Simulation summary

[r²SCANh] Li2TiMoO6 (No. 146): formation enthalpy = -2.57 eV atom⁻¹